When the reaction Ru(CO)3(tmm·H)* + H2 → Ru(CO)2(tmm·H)(H2)* + CO on O-bound Ru(CO)3(TMM·H) complex from the reaction of Ru(TMM)(CO)3 (TMM = trimethylenemethane) with surface O-H on amorphous Al2O3 having 7.2 OH per nm² (slab cell with a surface area of 1.11 nm²) is calculated with rev-vdW-DF2//r²SCAN+rVV10 (remark: not checked against measurements; a higher saddle may lie on the way; a lower path may exist; one patch of a glass that a learned potential made; the ligand could probably leave far faster unaided; the precursor's own reaction is doubtful; the saddle covers only part of the step; the saddle may be that of another motion; the slab has a lower form), the surface reaction barrier starting from the adsorbed state is 1.44 eV and the apparent barrier (transition state vs. separated reactants) is 1.32 eV.

We ran HSE06-D3(BJ)//r²SCAN+rVV10 on (1-ethyl-1,4-cyclohexadiene)(ethylbenzene)ruthenium adsorbed on a full inhibitor layer of acetic acid (bound by AcOH + OH* → C2H3O2* + H2O; 3.4 per nm²) on amorphous SiO2 surface with an OH density of 4.1 nm⁻² (slab cell with a surface area of 1.45 nm²) (remark: not checked against measurements; one patch of a glass that a learned potential made; the slab has a lower form) and found that its energy change on adsorption of the intact molecule (negative if bound) is -0.85 eV.

We ran r2SCAN meta-GGA on Fe solute atom at an Ir lattice site, coherent TB on (111), in cubic Ir (Fm-3m, cubic) and found that its μ(Fe) at the nearest site to the fault plane is 3.17 μB and its μ(Fe) far from the fault is 3.16 μB.

We ran HSE06 hybrid DFT on BaAl2Ge2 (I4/mmm) (r2SCAN structure) and found that its ρλ along the a axis at constant λ is 55.6 ×10⁻¹⁶ Ω m², its c-axis ρ₀λ figure of merit in the constant-mean-free-path approximation is 64.9 ×10⁻¹⁶ Ω m² and its resistivity times electron mean free path (same λ for all states, from the directional mean of the conductivity) is 58.4 ×10⁻¹⁶ Ω m².

When HCOOH adsorbed on bare CoSi2(111), ending in a Si-Co-Si trilayer (coverage 0.91 per nm², reacted: split into OH (on Si) and CHO (on Co and Si), 1 C-O bond opened) is calculated with vdW-DF2 (remark: not checked against measurements; other products may be lower), the adsorption energy of the reacted state relative to the gas-phase molecule (negative if exothermic) is -0.94 eV.

We ran r2SCAN meta-GGA on C incorporated on the O sublattice adjacent to Zn incorporated on the In sublattice (C_O–Zn_In) in cubic In2O3 (charge +3, C1 symmetry, local vibrational mode: the 3rd highest of 3, mainly a stretch of Zn-C) (remark: its lab check passed, but had no case like this) and found that its ω_harm is 773 cm^-1 and its vibrational frequency in the harmonic approximation with the defect's C labelled as ¹³C rather than ¹²C is 764 cm^-1.

We ran LDA on PBEsol geometries on randomly placed V atoms on Al sites in Al3V (I4/mmm) (D022 structure, 6.2 per 100 lattice sites, or 8% of the Al sites, begun with parallel moments) and found that its DOS at EF is 0.45 states/(eV atom).

When an unsupported 5-cation-layer Hf0.5Zr0.5O2 (111) slab cleaved from the monoclinic P21/c phase (hafnium planes alternating with zirconium planes, each surface having 1 oxygen atom(s) per 49 Å² cell replaced with 2 chlorine atoms apiece) is calculated with r²SCAN+rVV10 (remark: not checked against measurements), the average cation Bader charge in cation layer 1 from the surface (averaged over both surfaces) is 2.63 e, the average cation Bader charge in cation layer 2 from the surface (averaged over both surfaces) is 2.66 e and the average cation Bader charge in cation layer 3 from the surface (averaged over both surfaces) is 2.66 e.

We ran HSE06 on r²SCAN+rVV10 geometries on t-phase Hf0.5Zr0.5O2 (P42/nmc) with 6.25% Sc (cation-site basis) and 1.56% compensating O vacancies (O-site basis) (epitaxially strained to the (111) plane of the polar phase at -3% biaxial strain, in its own lowest-energy orientation, single Hf15Zr15Sc2O63 SQS) (remark: not checked against measurements; the tetragonal cell is distorted, and is tetragonal only on average) and found that its calculated band gap (counting any defect levels) is 5.14 eV.

When the loss of one H atom from adsorbed CH3N(C)CH2CH2N(C)CH3 to the Al/Co-terminated CoAl(110) surface, leaving CH3N(C)CH2CH2N(C)CH2* and H* is calculated with rev-vdW-DF2 (remark: not checked against measurements), the reaction energy E_rxn, non-interacting separate adsorbates is 0.36 eV.

We ran HSE06 on r²SCAN geometries on an O atom (neighbours Zn at 1.99 Å (which has 4 O), In at 2.13 Å (4 O), In at 2.26 Å (6 O), In at 2.38 Å (5 O); 2.69 Å from the defect) at interstitial H (charge 0; as H on metal; nearest metals In at 1.9 Å, Ga at 2.5 Å, In at 3.0 Å, Zn at 3.2 Å and In at 3.3 Å) in amorphous In-Ga-Zn oxide (In:Ga:Zn = 2:1:1) (remark: a learned potential made the glass; the structure isn't a minimum in HSE06; this form is never the stable one in HSE06) and found that its s-projected atomic spin population (PAW sphere) is 0.004 electrons and its α minus β p-electron population in the atom's PAW sphere is 0.186 electrons.

When In at the Cu(111)/TaN(0001) coincidence interface with Ta-terminated WC-type TaN (interfacial solute density of one atom per 0.66 nm², 4:3 surface cells in coincidence at 30°, TaN side strained by -0.6% and -0.6%) is calculated with r2SCAN meta-GGA (remark: not checked against measurements; an idealized interface, with no sites tried inside the TaN), the solute segregation energy to the lowest-energy site from a substitutional site in bulk Cu (negative if bound) is -0.07 eV.

We ran HSE06 hybrid DFT on interstitial Ru (Ru_i) in baddeleyite-type HfO2 (charge +2, spin 1, about Ci symmetry, nucleus: O with 1 Ru at 2.00 Å and 3 Hf at 2.18 to 2.21 Å, 2.0 Å from the atom with the most spin, mean of 2 alike) (remark: the ground state is unsure) and found that its isotropic ¹⁷O hyperfine constant A_iso is -3.15 MHz, its ¹⁷O dipolar hyperfine coupling T (A∥ = a_iso + 2T) is -4.71 MHz, its ¹⁷O quadrupolar coupling constant CQ is -3.28 MHz, its η_EFG is 0.68, its site spin magnetisation (Voronoi-cell integration) is 0.059 electrons and its s-projected spin magnetization within the atom's PAW sphere is 0.001 electrons.

We ran rev-vdW-DF2 on substitutional Cu at a site 5.2 Å below the Mo(111) surface (remark: this method missed its lab check on pure metals; run without spin, though it may be magnetic) and found that its Cu_Mo defect formation energy with chemical potentials from solid Cu and solid Mo is 1.35 eV.

We ran LAK on SrAuIn (Pnma) (r2SCAN structure, axes b < a < c) and found that its ⟨vF⟩ is 6.05 ×10⁵ m/s.

When the Σ61 (954)[-111] symmetric tilt grain boundary in fcc Rh is calculated with r2SCAN meta-GGA (remark: not checked against measurements), the interfacial work of separation is 3.94 J/m².

We ran HISS on nitrogen substituting for oxygen in amorphous indium gallium zinc oxide (In:Ga:Zn = 4:2:3) (average over sites) (remark: a learned potential made the glass; not checked against measurements, and a related check on crystals missed) and found that its (+/−) defect level below the bottom of the conduction band is 1.15 eV and its (+/−) defect level above the top of the valence band is 1.98 eV.

We ran B2GP-PLYP-D3(BJ)//ωB97X-D3(BJ) on the electron-impact fragmentation of BF(OH) gas into the cation B(OH)⁺ and the atomic anion F⁻ (remark: not checked against measurements) and found that its Eth (thermochemical, 0 K) is 11.31 eV.

We ran r²SCAN+rVV10 on Ni_5 cluster adsorbed on Al(111) (lowest-energy 3D or upright configuration) and found that its d_min(Ni-Ni) in the cluster is 2.25 angstrom, its d_min(Al_surf) is 2.28 angstrom, its net spin magnetization of the cluster by Hirshfeld partitioning is 1.2 μB and its cluster/support interaction energy with the isolated cluster kept at its adsorbed geometry (positive for attraction) is 10.30 eV.

We ran ωB97M-V/SMD//B3LYP-D4 on the intermediate in the aqueous oxidation of the Ge-Si bond of GeH2(SiH3)-SiH3 (a cluster model of SiGe) by HO2⁻ (2 further explicit waters, etchant at 1 mol/L, multistep oxidation; at this point: with the bond whole) and found that its WBI(Ge–Si_leaving) is 0.69, its charge of the central Ge in Knizia's intrinsic atomic orbital scheme is -0.14 e and its IAO charge on the leaving Si is 0.72 e.

We ran ωB97M-V/SMD//B3LYP-D4 with no outer waters on [Sc(SO4)(H2O)5]⁺(aq) (pentagonal bipyramidal, singlet, ligand bound by 2 sulfuryl O; ligand, in any protonation state: sulfate) and found that its intrinsic atomic orbital (IAO) charge of the Sc atom is 1.43 e, its sum of IAO partial charges over the atoms of the SO4 ligand is -1.42 e, its IAO charge per coordinated H2O (avg.) is 0.20 e and its IAO charge on the most positive H is 0.447 e.

When an O atom (of a hydroxyl; neighbours Ga at 1.88 Å (which has 4 O), Zn at 2.06 Å (5 O); H at 0.992 Å; 0.99 Å from the defect) at interstitial H (charge +1; as a hydroxyl; nearest metals Zn at 2.3 Å, Ga at 2.4 Å, Zn at 2.8 Å, In at 3.0 Å and Ga at 3.1 Å) in a-InGaZnO4 (smeared by 1 eV, energy axis anchored to the peak position measured for ZnO) is calculated with LAK with a full core hole on r²SCAN geometries (remark: such values missed their lab check; a learned potential made the glass; the structure isn't a minimum in HSE06; includes a lasting rearrangement of the glass), the O K-edge onset energy (σ = 0.25 Mb) is 533.74 eV, the normalized first moment of the O K-edge XAS spectrum over 528–548 eV is 539.29 eV, the O K-edge NEXAFS peak position (1st of 3) is 535.2 eV, the E_peak (O K-edge XAS, 2nd of 3 peaks) is 537.4 eV and the photon energy at the 3rd of 3 O K-edge absorption maxima is 539.3 eV.

We ran HSE06 hybrid DFT on Ga incorporated on the Ti sublattice (Ga_Ti) in rutile (TiO2) (defect charge 0, electron spin 1/2, point symmetry ~C1) and found that its summed spin population Σρ(Ga) is -0.01 electrons, its summed spin population Σρ(O) is 1.06 electrons and its summed spin population Σρ(Ti) is -0.05 electrons.

We ran r²SCAN+rVV10 on the reaction SiH2Cl2(g) + H* → SiH2Cl* + HCl(g) (exchange with a surface group; the two bonds swap partners) at a surface Si atom at a step's edge on H-saturated 4H-SiC(000-1) with single-bilayer steps (lateral cell area of 2.62 nm²) and found that its bond distance of the new Si-Si bond in the product state is 2.39 angstrom.

When P63mc ZnO containing 2.6×10²¹ cm⁻³ of Si_Zn substitutional defects (6.25% of Zn sites) (neutral dopants arranged periodically, fixed undoped r2SCAN cell, without spin-orbit interaction) is calculated with HSE06 on r²SCAN geometries (remark: this method missed its lab check), the optical (conductivity) effective mass of electrons is 0.658 m0 and the bare plasma energy is 3.33 eV.

When a native N interstitial (N_i) in beta-Si3N4 (charge -2, spin 1/2, about C1 symmetry, nucleus: N with 3 Si at 1.70 to 1.86 Å, 2.07 Å from the atom with the most spin) is calculated with DD-PBE0 on HSE06 geometries (remark: this charge is never the stable one), the isotropic ¹⁴N hfcc is 11.6 MHz, the ¹⁴N anisotropic hyperfine constant b (A∥ = a + 2b) is 19.5 MHz, the ¹⁴N nuclear quadrupole coupling constant is 0.48 MHz and the site spin magnetisation (Voronoi-cell integration) is 0.352 electrons.

When the gas-phase reaction Si(tBu)(NMe2)3 → Si(NMe2)3 + tBu is calculated with a collision-limit estimate on ωB97M-V//PBE0-D3(BJ) (remark: not checked against measurements), the upper-bound log10 k(p→∞) at 200 °C, with k in s⁻¹ is -16.2, the upper-bound log10 k(p→∞) at 300 °C, with k in s⁻¹ is -9.7 and the upper-bound log10 k(p→∞) at 400 °C, with k in s⁻¹ is -5.1.

When a surface Ti atom (bonded to 5 N, and to F of the adsorbate; level with the adsorbate-free surface's top heavy atom; Ti-N 2.03 to 2.24 Å, Ti-adsorbate F 2.03 Å; one of 2 alike) beside intact adsorbed WF6 on clean TiN(100) surface (coverage 0.86 × 10¹⁴ cm⁻²) is calculated with r²SCAN ΔSCF on r²SCAN+rVV10 geometries (remark: its lab check passed, but had no case like this), the EB(Ti 2p3/2) − EB(substrate Ti 2p3/2) is 0.37 eV, the ΔBE_initial(Ti 2p3/2) vs. substrate peak is 0.48 eV and the final-state term of ΔEB(Ti 2p3/2) relative to the substrate peak is -0.11 eV.

We ran rev-vdW-DF2 on r²SCAN+rVV10 geometries on the reaction Si-N + HF → Si-F + H-N of one molecule with one Si-N bond in amorphous Hf2Si2O5N2 (at one 1.78 Å bond picked for a low transition state and for a low product, with the attacked Si bonded to 3 O and 1 N, and the leaving N to 3 Si at angles of 116° and 120° to the bond) (remark: the same calculation in r2SCAN+rVV10 missed its lab check on reaction energies; a learned potential made the glass; the search is unsure in glasses with a metal; the molecule splits at another bond first) and found that its reaction energy relative to the gas-phase molecule and the pristine glass (negative = exothermic) is -2.24 eV.

We ran r²SCAN-D4//ωB97X-D3(BJ) on the gas-phase ligand exchange CrO2Cl2 + Al(CH3)3 → CrO2(CH3)Cl + Al(CH3)2Cl (remark: not checked against measurements) and found that its enthalpy of activation at 298 K (singlet pathway, from separated reactants) is -12.2 kJ/mol.

When the [1-11]-oriented step edge on the (110) face of MoSi2 (C11b structure, unreconstructed, one layer high, from the vicinal (2 1 -1) surface with terraces 5.9 Å wide, second lowest-energy edge termination in PBEsol at midway chemical potentials, whose least coordinated atom is Si with 5 neighbours, with 1 more Si atom per period than the crystal and its terraces would have) is calculated with GGA-PBEsol, the drop in ledge energy per repeat length on geometry optimization is 91 meV, the total coordination deficit per step period relative to the terraces (r_cut = 3.13 Å) is 4, the periodicity L along the step direction is 4.52 angstrom and the height difference between adjacent terraces is 2.26 angstrom.

We ran HSE06-D3(BJ)//r²SCAN+rVV10 on the reaction O-[C3H9Si]* + MoCl5 → O-MoCl4* + [C3H9Si]Cl at a full inhibitor layer of (dimethylamino)trimethylsilane (bound by SiMe3(NMe2) + H* → SiC3H9* + C2H7N; 2.7 per nm²) on a-WO3 surface (4.1 OH nm⁻²) representing the native oxide of tungsten (slab cell with a surface area of 1.46 nm²) (remark: not checked against measurements; a surface atom is drawn up, over an unknown barrier; one patch of a glass that a learned potential made) and found that its reaction energy to the adsorbed products, relative to the separated reactants is 0.48 eV and its reaction energy between isolated reactants and isolated products is 0.66 eV.